Calculated properties

crystal & space group & theory & theoretical band-gap energy [eV] \\
\hline
Na3BiZn2O6 & C2/m & HSE & 2.84 \\
Ga$_{16}$AsN$_{15}$ & #229 & HSE06 with spin-orbit coupling & 0.46 \\